Calculated properties

We ran PBEsol on a neutral Cu-on-Si antisite in LaCu2GeSi (I4mm) (25-atom cell, from the pure elements) and found that its formation energy E_f is 1.52 eV.

We ran r²SCAN on the neutral Ta vacancy (V_{Ta}) in Ta2Nb5 (C2/m) (28-atom cell, Nb-rich) and found that its formation energy E_f is 3.12 eV.